Computed values

r2SCAN+U run on TaVO5 in P2_1/c finished: net magnetic moment μ = 0.00 μ_B/atom
r2SCAN meta-GGA run on Li4TeO5 in I4/m finished: smallest principal effective mass of holes = 4.83 m_0, effective hole mass m_h* along the direction of largest mass = 7.13 m_0, energy separation between the VBM and the opposite-spin valence band edge = 0.00 eV, vertical energy spacing from the valence band edge to the next band below = 0.76 eV
r2SCAN meta-GGA run on MgGa6Al5Nb3O24 (20-1) surface in Cm finished: surface energy per unit area = 1.01 J m⁻²
r2SCAN meta-GGA run on palladium(II) bromide in Pnnm finished: ΔH_f = -0.41 eV atom⁻¹ [measured: formation enthalpy -104 kJ/mol (PdCl2 type)]
r2SCAN meta-GGA run on Tc2Os3C (10-10) surface in P6_3/mmc finished: workfunction = 4.98 eV
r2SCAN meta-GGA run on LiNbRhGa in F-43m finished: calculated density = 7.98 g/cm^3, decomposition energy (negative if stable) = -73 meV/atom, E_coh per atom = 4.65 eV atom⁻¹
r2SCAN meta-GGA run on Mg3GeN in Pm-3m finished: theoretical band gap E_g = 0.00 eV
r2SCAN meta-GGA run on NaSrCa2Nb4O12 in Pm finished: minimum principal-axis plasma energy ħω_p,min = 3.80 eV, principal plasma energy ratio ħω_p,mid/ħω_p,max = 0.99, solar absorptivity of a planar surface = 51 %, visible light transmittance of a film 10 nm thick = 96 %, −ε′/ε″ (633 nm) = 0.09, reflectivity R(λ = 633 nm) = 22 %
Boltzmann equation in r2SCAN run on BaB6O4N4 in C2/c, temperature: 300 finished: mean phonon Γ/ω (r2SCAN, 300 K) = 2.8 %, proportion of κ_L due to wave-like phonon tunnelling at room temperature (Boltzmann equation, r2SCAN) = 8.16 %
r2SCAN meta-GGA run on BaPd2Al2 (104) surface in P4/nmm finished: surface energy per unit area = 0.87 J m⁻²
r2SCAN meta-GGA run on Na4F (01-12) surface in R-3m finished: surface energy per unit area = 0.22 J m⁻²
r2SCAN with independent particles and HSE06's gap, where absorption reaches 1 per μm run on zinc-blende Ge0.5Si0.5 (remark: by direct transitions alone, 1.87 eV above the indirect gap) finished: absorption onset (α = 1 μm⁻¹) = 2.93 eV
HSE06 with spin-orbit coupling where it matters, at 300 K run on Li2HgTe2 in Fdd2, carriers: both finished: electron density-of-states effective mass (HSE06) = 0.24 m_0, m*_DOS,h (HSE06) = 1.27 m_0
r2SCAN meta-GGA run on orthorhombic nickel germanide (210) surface in Pnma, treated as non-magnetic finished: workfunction = 4.97 eV
isotropic Eliashberg theory in r2SCAN run on Ti2Nb2CN3 in R-3m, spin-orbit: if heavy finished: isotropic Migdal–Eliashberg critical temperature = 16.3 K
Boltzmann equation in PET-OMat, on a structure that the potential relaxed and DFT didn't run on NaNdTe2 in R-3m, temperature: 300 finished: mean lattice thermal conductivity κ_L at room temperature (BTE, machine learning potential) = 1.36 W/m-K, lattice thermal conductivity along the most conductive direction at room temperature from the Boltzmann transport equation with a machine-learned potential = 1.66 W/m-K, phonon thermal conductivity κ_ph in the direction where it is lowest, from the Boltzmann equation with an ML potential at room temperature = 0.76 W/m-K, κ_ph anisotropy ratio (max/min, 300 K, MLFF + BTE) = 2.19, isotropic average of κ_l at room temperature in the absence of isotopic disorder (MLFF-based Boltzmann transport calculation) = 1.37 W/m-K, phonon ⟨Γ/ω⟩ at room temperature (MLIP, BTE) = 4.37 %
r2SCAN meta-GGA run on BaAg5 in P6/mmm finished: minimum principal-axis plasma energy ħω_p,min = 3.85 eV, principal plasma energy ratio ħω_p,mid/ħω_p,max = 0.55, solar absorptivity of a planar surface = 27 %, −ε′/ε″ (1064 nm) = 1.49, reflectivity R(λ = 1064 nm) = 80 %, ΔR between polarizations at 1064 nm = 20 points
HSE06 hybrid DFT run on LaSm(BO3)2 in R-3 (remark: 4f levels left out) finished: theoretical band gap E_g = 6.49 eV
G0W0 from r2SCAN run on Na6Tl(N3)7 in R-3, gap: G0W0 (remark: may be a smaller cell's indirect gap) finished: theoretical smallest direct gap from G₀W₀, neglecting the electron–hole interaction = 6.61 eV
HSE06 hybrid DFT run on Ti4WO11 in Pmm2 finished: ΔH_f = -2.88 eV atom⁻¹
r2SCAN meta-GGA run on ordered LiIn0.5Al0.5 (001) surface in Pmma finished: workfunction = 3.93 eV
r2SCAN meta-GGA run on Ni2Cu4Ga6Al3 in P4/mmm finished: calculated density = 6.87 g/cm^3, decomposition energy (negative if stable) = 30 meV/atom, E_coh per atom = 3.77 eV atom⁻¹, D(E_F) = 0.28 per eV per atom
a photodiode's simulation (drift-diffusion, with HSE06's gap and AMSET on r2SCAN's bands) run on zinc-blende yttrium nitride, wavelength: 266, thickness: 1000, diameter: 30, bias: 2, gap: HSE06, bands: semilocal finished: photodiode 3 dB bandwidth = 8.69 GHz, QE (λ = 266 nm) = 100 %, bandwidth-efficiency product (BEP) = 8.69 GHz, J_sat = 844.6 A/cm²
HSE06 hybrid DFT run on Ba3InAsP2 in Cmce finished: theoretical band gap E_g = 1.25 eV